Simulation summary

With detailed balance with unit sticking on rev-vdW-DF2, we obtain for adsorbed Al(CH3)F2 on Mo(321) (remark: this method missed its lab check on binding energies) a log10 of the desorption rate constant in s⁻¹ (200 °C) of -7.5, a log10 of the desorption rate constant in s⁻¹ (300 °C) of -3.2 and a log10 of the desorption rate constant in s⁻¹ (400 °C) of -0.2.